PET-OMAD-S (machine-learned potential) predicts that Zr2InN MAX phase (biaxial ε∥ = +2%, (11-20) plane) has an energy relative to the unstrained cell of 9.661 meV/atom and a mean in-plane stress, positive in tension of 4.555 GPa.

r2SCAN+D3(BJ) predicts that Bi2OS2 in P4/nmm (biaxial ε∥ = +2%, (001) plane) has an energy relative to the unstrained cell of 10.06 meV/atom and a mean in-plane stress, positive in tension of 3.625 GPa.

r2SCAN gives InAl2P3 in I-4m2 (under uniaxial strain of +3% in the [001] direction) an energy relative to the unstrained cell of 5.089 meV/atom and a uniaxial stress, positive in tension of 2.560 GPa.

r2SCAN+SOC gives InGa2Al3Sb6 in P3m1 (biaxial ε∥ = +1%, (11-20) plane) an energy relative to the unstrained cell of 2.078 meV/atom and a mean in-plane stress, positive in tension of 1.091 GPa.

LDA predicts that cubic GaN (under uniaxial strain of +3% in the [111] direction, other dimensions fixed) has an energy relative to the unstrained cell of 12.06 meV/atom and a uniaxial stress, positive in tension of 11.34 GPa.

SevenNet-l3i5 (machine-learned potential) gives BeZn3Te4 in P-43m (biaxial ε∥ = -0.75%, (111) plane) an energy relative to the unstrained cell of 0.984 meV/atom and a mean in-plane stress, positive in tension of -0.761 GPa.

MACE-MPA-0+D3(BJ) (machine-learned potential) gives Cd3ZnS3Te in Pm (biaxial ε∥ = -1%, (010) plane) an energy relative to the unstrained cell of 1.102 meV/atom and a mean in-plane stress, positive in tension of -0.679 GPa.

MS-B86bl predicts that GaAl3P2Sb2 in P-4m2 (under uniaxial strain of -1% in the [001] direction) has an energy relative to the unstrained cell of 0.565 meV/atom and a uniaxial stress, positive in tension of -0.684 GPa.

r2SCAN predicts that chalcopyrite ZnSiP2 (under uniaxial strain of -3% in the [110] direction, other dimensions fixed) has an energy relative to the unstrained cell of 10.11 meV/atom and a uniaxial stress, positive in tension of -5.855 GPa.

r2SCAN gives Cs2Pb2I2Cl3Br in Amm2 ([100]–[001] shear strain: +1.8%) an energy relative to the unstrained cell of 0.200 meV/atom and a shear stress of 0.090 GPa.

rigid-ion Morse (force field) gives MgO (biaxial ε∥ = +2.4%, (110) plane) an energy relative to the unstrained cell of 11.13 meV/atom and a mean in-plane stress, positive in tension of 7.556 GPa.

optB88-vdW predicts that Pb2SeTe in R-3m (-1.5% biaxial strain in the (0001) plane) has an energy relative to the unstrained cell of 2.998 meV/atom and a mean in-plane stress, positive in tension of -0.961 GPa.